DFT results

Q: What does r²SCAN give for SrRh2Sb2 (No. 12)?
A: The absorption of a small sphere in water (400 to 700 nm) is 20 μm²/μm³ and the absorption of a small sphere in water (700 to 1350 nm) is 7.2 μm²/μm³.

Q: What does r²SCAN give for Ti5Mo4In (No. 123)?
A: The absorption of a small sphere in water (400 to 700 nm) is 12 μm²/μm³ and the absorption of a small sphere in water (700 to 1350 nm) is 4.9 μm²/μm³.

Task: estimate the r²SCAN result for ErPdAs (Pnma).
Answer: absorption of a small sphere in water (400 to 700 nm) 10 μm²/μm³ and absorption of a small sphere in water (700 to 1350 nm) 2.6 μm²/μm³

Q: What does r²SCAN give for Ti8NiRh3 (No. 123)?
A: The absorption of a small sphere in water (400 to 700 nm) is 13 μm²/μm³ and the absorption of a small sphere in water (700 to 1350 nm) is 4.0 μm²/μm³.